Simulation summary

| crystal | space group | system | method | remark | result |
|---|---|---|---|---|---|
| m-HfO₂ (001) slab in vacuum (P21/c, 6 cation layers) | - | with 2 H2O taken up on each face per 26 Å² cell | r2SCAN+rVV10 | not checked against measurements | mean bond length of OH bound to 2 cations (at the surface) 2.17 Å; mean Bader charge of OH bound to 2 cations (at the surface) -0.70 e; mean bond length of H2O bound to 1 cation (at the surface) 2.33 Å; mean Bader charge of H2O bound to 1 cation (at the surface) 0.02 e |
| gas-phase reaction TiBr(NMe2)3 → TiBr(NMe2)2 + NMe2 | - | - | r2SCAN-D4//PBE0-D3(BJ) | not checked against measurements | bond dissociation enthalpy at 298 K 330.3 kJ/mol |
| decomposition of adsorbed CHCHCH to adsorbed C₂H₂ and adsorbed CH on Al/Ni-terminated NiAl(110) | - | - | RPBE//rev-vdW-DF2 | - | activation barrier from the adsorbed reactant 0.91 eV |
| am-InGaZnO₄ | - | O atom (bonded to 2 Ga and 2 Zn; to 1 Ga and 2 Zn without the defect; 2.97 Å from the defect) at interstitial H (charge -1; as H on metal; nearest metals Zn at 1.7 Å, Zn at 1.8 Å, Ga at 3.0 Å, Ga at 3.0 Å and Zn at 3.2 Å) | DFT (r2SCAN) | not checked against measurements; a learned potential made the glass; usually not the lowest form at this charge; without the cell's charged background, about 0.2 eV higher per unit of positive charge; with the core hole its sign may differ | initial-state O 1s binding-energy shift (relative to its element's mean in the defect-free film) 0.34 eV; initial-state O 1s binding-energy shift (relative to the same atom without the defect) -0.03 eV |
| Cu substituting for Co at the coincidence interface of Si-terminated CoSi2(111) with Ta-terminated WC-type TaN(0001) | - | most stable site, one solute atom per 0.86 nm², matched at 7:12 surface cells, rotated by 10.9°, TaN strained by -2.2% and -2.2% | DFT (r2SCAN) | an idealized interface, with no sites tried inside the TaN | shortest Cu-Si distance from the solute 2.32 Å; shortest Cu-Ta distance from the solute 2.79 Å; Bader charge of the Cu solute -0.48 e; Voronoi volume of the Cu solute 13.4 Å³ |
| CF₄/(2×1)-O/W(110) with half a monolayer of threefold-site O | - | coverage 0.88 per nm², intact | r2SCAN+rVV10 | - | net Bader charge on the adsorbate -0.02 e; work function change on adsorption -0.09 eV |
| the gas-phase dissociative electron attachment e⁻ + HfCpH2 → HfCpH⁻ + H | - | - | CCSD(T)//ωB97X-D3(BJ) | not checked against measurements | thermochemical threshold energy at 0 K 2.61 eV |
| CH₃CHCHCH₂(ads) on Ir(211) | - | - | rev-vdW-DF2 | this method missed its lab check | formation energy (against CH4(g) and H2(g)) 1.26 eV |
| Al3Sc | Pm-3m | free-standing 3.03 nm thick (110) film, 21 atomic layers, both faces Al-terminated, 300 K, current along [1-10] | PBEsol on rescaled r2SCAN geometries | not checked against measurements | ballistic conductance per width 18.3 G₀/nm; ballistic conductance per cross-sectional area 0.470 ×10¹⁵ S/m²; ratio to the bulk's ballistic conductance per area 0.815; ratio to the bulk's conductivity (at the same constant relaxation time) 0.579 |
| wurtzite ZnO | P63mc | Pd on Zn's site, net spin 2 μB at charge +2 and 3 μB at charge +1 | hybrid DFT (HSE06) | a lower electronic state was found; one vibration describes it poorly; such values missed their lab check | effective phonon energy (charge +2, along the +2/+1 configuration coordinate) 42 meV; Huang Rhys factor (charge +1, from the geometry of charge +2) 41; effective phonon energy (charge +1, along the +2/+1 configuration coordinate) 38 meV; emission width at 0 K (electron capture at charge +2) 0.43 eV |
| otherwise H-covered Si(111) | - | reaction CH3* + H* → CH4(g) (recombinative desorption) at two neighbouring top atoms (Ge-CH3 and Ge-H), 1.15 nm² cell | RPBE//r2SCAN+rVV10 | r2SCAN+rVV10 missed its lab check on barriers; a state with two lone dangling bonds may have a lower, spin-polarized form | activation barrier 2.41 eV; reverse barrier (from the adsorbed products) 1.48 eV |
| gas-phase reaction CoHF → Co + HF | - | - | PBE0-D3(BJ) | not checked against measurements | activation enthalpy at 298 K (one step) 214.5 kJ/mol; activation entropy at 298 K and 1 bar (one step) 17 J/(mol K) |
| the gas-phase dissociative ionization e⁻ + MoCpMe(CO)3 → MoCpMe(CO)2 + CO⁺ + 2 e⁻ | - | - | PBE0-D3(BJ)//ωB97X-D3(BJ) | not checked against measurements | thermochemical threshold energy at 0 K 15.74 eV |
| model SiOCH: methylated a-SiO₂, 2.8 Si-CH₃ nm⁻², 1.4 OH nm⁻² | - | reaction Mo(PhEt)2 → Mo(PhEt)* + PhEt (Mo(PhEt)2 = bis(ethylbenzene)molybdenum), 1.45 nm² cell | rev-vdW-DF2//r2SCAN+rVV10 | r2SCAN+rVV10 missed its lab check on barriers; a higher saddle may lie on the way; a lower path may exist; an approximate top, which may be no true saddle; one patch of a glass that a learned potential made; the saddle covers only part of the step; the saddle may be that of another motion; the slab may have a lower form | activation barrier (from the adsorbed state) 2.46 eV; transition-state energy (relative to the separated reactants) 1.66 eV |
| quartz-type germanium(IV) oxide | - | V_Ge center, charge -1, spin 1/2, about C1 symmetry, nucleus: Ge with 4 O at 1.74 to 1.77 Å, 1.77 Å from the atom with the most spin | DD-PBE0 on HSE06 geometries | this charge is never the stable one | quadrupole coupling eQVzz/h of ⁷³Ge 6.81 MHz; net spin on the atom (in its Voronoi cell) -0.006 electrons |
| t-phase Hf₀.₅Zr₀.₅O₂ (space group P42/nmc) with 6.25 cation% Ti | - | clamped to the polar phase's (111) plane at -1% biaxial strain, in its own lowest orientation, one quasi-random Hf15Zr15Ti2O64 cell | r2SCAN+rVV10 | the tetragonal cell is distorted, and is tetragonal only on average | mean Born effective charge of Ti 5.08 e; mean Born effective charge of Hf 5.28 e; mean Born effective charge of Zr 5.34 e; mean Born effective charge of O -2.65 e |